Calculated properties

## diamond cubic silicon in Fd-3m, cubic, nearest-neighbor C_Si–Au_Si pair, charge -1, spin 1, about C3v symmetry, nucleus: Si with 4 Si at 2.36 Å, 6.22 Å from the atom with the most spin, mean of 3 alike
HSE06 results
remark: the isotropic part lacks core polarization
principal ²⁹Si hyperfine value (smallest in size): -5.59 MHz
principal ²⁹Si hyperfine value (middle in size): -5.73 MHz
principal ²⁹Si hyperfine value (largest in size): -9.32 MHz

## α-quartz silicon dioxide in P3221, trigonal, vanadium-on-silicon substitution, charge -1, spin 1, about C2 symmetry, nucleus: Si with 4 O at 1.58 to 1.63 Å, 3.16 Å from the atom with the most spin, mean of 2 alike, the lower in isotropic coupling's size of 2 such
HSE06 results
remark: the isotropic part lacks core polarization
principal ²⁹Si hyperfine value (smallest in size): -4.61 MHz
principal ²⁹Si hyperfine value (middle in size): -5.38 MHz
principal ²⁹Si hyperfine value (largest in size): -7.23 MHz

## 4H-SiC in P63mc, vacancy of Si next to interstitial F, 4H polytype, charge -1, spin 1, on the hexagonal site of Si, about Cs symmetry, nucleus: Si with 4 C at 1.82 to 1.90 Å, 1.82 Å from the atom with the most spin
HSE06 results
remark: the isotropic part lacks core polarization
principal ²⁹Si hyperfine value (smallest in size): 11.2 MHz
principal ²⁹Si hyperfine value (middle in size): 11.7 MHz
principal ²⁹Si hyperfine value (largest in size): 12.3 MHz

## beta-Si3N4 in P63/m, P on Si's site next to a vacancy of N, charge +1, spin 1/2, on the N site with 3 Si at a mean 1.74 Å, about C1 symmetry, nucleus: Si with 3 N at 1.72 to 1.75 Å, 3.1 Å from the atom with the most spin
HSE06 results
remark: this charge is never the stable one; the isotropic part lacks core polarization
principal ²⁹Si hyperfine value (smallest in size): -115 MHz
principal ²⁹Si hyperfine value (middle in size): -117 MHz
principal ²⁹Si hyperfine value (largest in size): -158 MHz